Simulation summary

With PBEsol on HSE06 geometries, we obtain for a Sb-for-N substitution in beta-trisilicon tetranitride (charge +1, spin 1/2, on the N site with 3 Si at a mean 1.74 Å, about Cs symmetry, nucleus: N with 3 Si at 1.75 to 1.76 Å, 2.69 Å from the atom with the most spin, mean of 2 alike) (remark: this charge is never the stable one) an isotropic ¹⁴N hyperfine coupling a of 20.4 MHz, an axial ¹⁴N hyperfine coupling b (A∥ = a + 2b) of 6.01 MHz, a quadrupole coupling eQVzz/h of ¹⁴N of -1.87 MHz and a net spin on the atom (in its Voronoi cell) of 0.121 electrons.
Calculations on F in an interstitial position next to a Ga vacancy in wurtzite gallium mononitride (charge -1, spin 1/2, about C1 symmetry, nucleus: N with 3 Ga at 1.91 to 1.93 Å, with the most spin) with PBEsol on HSE06 geometries yield an isotropic ¹⁴N hyperfine coupling a of 22.4 MHz, an axial ¹⁴N hyperfine coupling b (A∥ = a + 2b) of 27.9 MHz, a quadrupole coupling eQVzz/h of ¹⁴N of 1.99 MHz and a net spin on the atom (in its Voronoi cell) of 0.603 electrons.
With DD-PBE0 on HSE06 geometries, we obtain for a N vacancy in h-boron nitride (space group P6₃/mmc) (at the measured lattice, charge 0, spin 1/2, about Cs symmetry, nucleus: N with 3 B at 1.43 to 1.46 Å, 3.78 Å from the atom with the most spin, mean of 2 alike) an isotropic ¹⁴N hyperfine coupling a of 3.39 MHz, an axial ¹⁴N hyperfine coupling b (A∥ = a + 2b) of 0.85 MHz, a quadrupole coupling eQVzz/h of ¹⁴N of 0.59 MHz and a net spin on the atom (in its Voronoi cell) of 0.012 electrons.
With PBEsol on HSE06 geometries, we obtain for interstitial N in wurtzite AlN (space group P63mc) (charge +1, spin 1, about Cs symmetry, nucleus: N with 4 Al at 1.84 to 1.91 Å, 2.78 Å from the atom with the most spin, mean of 6 alike) an isotropic ¹⁴N hyperfine coupling a of 2.72 MHz, an axial ¹⁴N hyperfine coupling b (A∥ = a + 2b) of 1.02 MHz, a quadrupole coupling eQVzz/h of ¹⁴N of -0.34 MHz and a net spin on the atom (in its Voronoi cell) of 0.036 electrons.
With DD-PBE0 on HSE06 geometries, we obtain for a N vacancy next to an Al-for-Si substitution in sinoite (disilicon dinitride oxide) (charge -1, spin 1/2, about C1 symmetry, nucleus: N with 3 Si at 1.70 to 1.74 Å, 1.74 Å from the atom with the most spin) an isotropic ¹⁴N hyperfine coupling a of 26.8 MHz, an axial ¹⁴N hyperfine coupling b (A∥ = a + 2b) of 2.21 MHz, a quadrupole coupling eQVzz/h of ¹⁴N of -2.17 MHz and a net spin on the atom (in its Voronoi cell) of 0.049 electrons.
With PBEsol on HSE06 geometries, we obtain for an O vacancy next to a N-for-O substitution in polar orthorhombic hafnium(IV) oxide (space group Pca2₁) (charge 0, spin 1/2, on the O site with 3 Hf at a mean 2.10 Å and the O site with 4 Hf at a mean 2.18 Å, about C1 symmetry, nucleus: N with 4 Hf at 2.07 to 2.21 Å, part of the defect, 4.47 Å from the atom with the most spin) (remark: the electron may be partly the host's own) an isotropic ¹⁴N hyperfine coupling a of 3.69 MHz, an axial ¹⁴N hyperfine coupling b (A∥ = a + 2b) of 1.78 MHz and a net spin on the atom (in its Voronoi cell) of 0.061 electrons.